crystal  space group  theory  DOS within ~0.4 eV of EF [states/eV per atom]
Rh4Pd  Immm, #71  r²SCAN  1.442